Within ωB97M-V//r2SCAN+rVV10, the etch step (*NH)(*O)2SiF + HF(g) + H2O(g) → (*O)2SiF2···*NH2 + H2O(g) (HF adding across the Si-N back bond, with H2O as the proton's relay; NH in place of one of the site's O neighbours) on hydroxylated α-cristobalite SiO2(101) surface with a single-silanol density of 4.9 OH/nm² (1.63 nm² surface cell) (remark: not checked against measurements) is found to have a coadsorption energy of the two molecules before reaction (negative = bound) of -1.09 eV, a reaction energy at infinite separation of both reactants and products of -0.49 eV, a final-state energy before desorption, relative to the separated reactants of -0.96 eV and a reaction energy of the product desorption step of 0.47 eV.